Computed values

- initially bare InP(110), after adsorbing 4.1 HBr per nm², reaction HBr(g) → HBr(surface, split or whole), 1.47 nm² cell: HSE06//r²SCAN+rVV10 (remark: r2SCAN+rVV10 missed its lab check on metals) average reaction energy from zero to this coverage -1.66 eV, average reaction energy from 2.0 per nm² to this coverage -1.72 eV